Computed values

We ran DD-PBE0 on HSE06 geometries on Cd on Ga's site next to Fe on Ga's site in wurtzite GaN (P63mc) (charge 0, spin 2, about C1 symmetry, nucleus: Ga with 4 N at 1.93 to 1.95 Å, 3.23 Å from the atom with the most spin) and found that its ⁶⁹Ga nuclear quadrupole coupling eQV_zz/h is 10.7 MHz and its site spin magnetisation (Voronoi-cell integration) is 0.016 electrons.